{"compound": "bare (0001) surface of α-Al2O3", "system": "surface Al atom (bonded to 3 O, and to F of the adsorbate; 0.3 Å above the adsorbate-free surface's top heavy atom) beside intact adsorbed ClF3, coverage 0.73 per nm²", "method": "PBEsol ΔSCF on r2SCAN+rVV10 geometries", "remark": "its lab check passed, but had no case like this; its calibration, in a metal, may not carry over; at best metastable, as a reacted form is lower", "aluminum 2p3/2 ionisation energy referred to the adsorbate-free surface's vacuum level after calibration against a single measured line [eV]": 78.59}